When cubic BaSrScTiO6 in F-43m, No. 216 is calculated with MACE-MPA-0 (machine-learned potential) (remark: doubtful: the cell and its end members may not have kept one structure), the ΔE_mix vs. Fm-3m Ba2ScTiO6 and Fm-3m Sr2ScTiO6 is 4.357 meV per atom.